Simulation summary

According to one-shot HSE06 on r²SCAN+rVV10 orbitals and geometries, a slab model of the orthorhombic Pca21 HfO2 (110) surface (free-standing, 8 cation layers) (polar axis c, with 1 × (3 O replaced by 2 N) on each face per 36 Å² cell) (remark: not checked against measurements; the k-mesh can miss a band edge) has an electron affinity (from the bulk band edge, mean of both faces) of 0.60 eV. At the one-shot HSE06 on r²SCAN+rVV10 orbitals and geometries level, an unsupported (110) nanosheet comprising 6 cationic layers of t-ZrO2 (P42/nmc) (indexed on a 3.6 × 3.6 × 5.2 Å cell, with 4 H2O taken up on each face per 26 Å² cell) (remark: not checked against measurements; some molecules are loosely bound and turn easily; sensitive to the arrangement of H; the k-mesh can miss a band edge) shows an electron affinity (from the bulk band edge, mean of both faces) of 1.63 eV. At the r²SCAN+rVV10 level, a slab model of the orthorhombic Pca21 Hf0.5Zr0.5O2 (011) surface (free-standing, 8 cation layers) (polar axis c, Hf and Zr in alternate planes, 1×2 cell, with 1 × (O²⁻ added on the positive face and O²⁻ taken off on the negative face) per 75 Å² cell) (remark: not checked against measurements; the k-mesh can miss a band edge) shows an electron affinity (from the bulk band edge, polarization's positive face) of 1.79 eV and an electron affinity (from the bulk band edge, polarization's negative face) of 1.96 eV. At the one-shot HSE06 on r²SCAN+rVV10 orbitals and geometries level, an unsupported ultrathin film of rutile-phase TiO2 (P42/mnm) consisting of 10 cation planes parallel to (001) (2×2 cell, with 4 NH3 taken up on each face per 84 Å² cell) (remark: not checked against measurements; sensitive to the arrangement of H; one-shot gaps come out too wide in this compound; the k-mesh can miss a band edge) shows an electron affinity (mean of both faces) of 0.71 eV and a calculated band gap (counting any surface states) of 4.19 eV. According to r²SCAN+rVV10, a free-standing (100) film of 6 cation layers cut from θ (C2/m) Al2O3 (indexed on a 11.8 × 2.9 × 5.6 Å cell, at -2% biaxial strain, bare) (remark: not checked against measurements; the k-mesh can miss a band edge) has an electron affinity (from the bulk band edge, mean of both faces) of 1.35 eV. According to r²SCAN+rVV10, a free-standing (110) film of 12 cation layers cut from rock salt (Fm-3m) AlN (bare) (remark: not checked against measurements; the k-mesh can miss a band edge) has an electron affinity (from the bulk band edge, mean of both faces) of 0.01 eV. At the r²SCAN+rVV10 level, a free-standing (100) film of 6 cation layers cut from rutile (P42/mnm) SnO2 (2×1 cell, with 2 HCl taken up on each face per 30 Å² cell) (remark: not checked against measurements; sensitive to the arrangement of H; the k-mesh can miss a band edge) shows an electron affinity (from the bulk band edge, mean of both faces) of 6.56 eV. According to one-shot HSE06 on r²SCAN+rVV10 orbitals and geometries, a free-standing (100) film of 12 cation layers cut from rock salt (Fm-3m) GaN (bare) (remark: not checked against measurements; the k-mesh can miss a band edge) has an electron affinity (from the bulk band edge, mean of both faces) of 3.55 eV. At the HSE06 on r²SCAN+rVV10 geometries level, a substrate-free film of 10 cation planes cut parallel to (110) from a halite-type MgO crystal (Fm-3m) (at -2% biaxial strain, bare) (remark: not checked against measurements; the k-mesh can miss a band edge) shows an electron affinity (from the bulk band edge, mean of both faces) of -0.63 eV.